Simulation summary

- hexagonal NaBeP in P63/mmc: LAK magnetic moment per atom 0.00 Bohr magnetons per atom
- tetragonal KRh2Sb2 in I4/mmm: DFT-r2SCAN magnetic moment per atom 0.00 Bohr magnetons per atom
- monoclinic CsPSO6 in P21/m: DFT-r2SCAN magnetic moment per atom 0.00 Bohr magnetons per atom
- orthorhombic YZrPt4 in Amm2: DFT-r2SCAN magnetic moment per atom 0.00 Bohr magnetons per atom
- monoclinic MgCl2·6H2O in C2/m: r²SCAN+D3 magnetic moment per atom 0.00 Bohr magnetons per atom
- rock-salt SnTe: DFT-r2SCAN magnetic moment per atom 0.00 Bohr magnetons per atom
- monoclinic RbAuCl3 in P21/c: r²SCAN+rVV10 magnetic moment per atom 0.00 Bohr magnetons per atom
- RbSbTe2 in P63/mmc: r²SCAN+rVV10 magnetic moment per atom 0.00 Bohr magnetons per atom
- C14 MgCo2: DFT-r2SCAN magnetic moment per atom 1.07 Bohr magnetons per atom
- Cs5CoCl4F4 in Pm: DFT-r2SCAN magnetic moment per atom 0.00 Bohr magnetons per atom
- tetragonal YbNi2Ge2 in I4/mmm: DFT-r2SCAN magnetic moment per atom 0.00 Bohr magnetons per atom
- rhombohedral Mg2ScTaO6 in R3: DFT-HSE06 magnetic moment per atom 0.00 Bohr magnetons per atom